First-principles data

Calculations on the complex formed by an yttrium atom occupying an aluminum lattice site and an yttrium atom occupying an aluminum lattice site in aluminum nitride (charge -1, spin 1/2, about Cs symmetry, nucleus: Al with 4 N at 1.87 to 1.90 Å, 5.33 Å from the atom with the most spin) with HSE (remark: the isotropic part lacks core polarization) yield a principal ²⁷Al hyperfine value (smallest in size) of 29.1 MHz, a principal ²⁷Al hyperfine value (middle in size) of 29.2 MHz and a principal ²⁷Al hyperfine value (largest in size) of 33.1 MHz. With HSE, we obtain for the complex formed by a gallium atom occupying an aluminum lattice site and a missing oxygen atom in corundum (alumina) (charge -1, spin 1/2, about C1 symmetry, nucleus: Al with 5 O at 1.87 to 2.02 Å, 2.59 Å from the atom with the most spin) (remark: the isotropic part lacks core polarization) a principal ²⁷Al hyperfine value (smallest in size) of 586 MHz, a principal ²⁷Al hyperfine value (middle in size) of 587 MHz and a principal ²⁷Al hyperfine value (largest in size) of 657 MHz.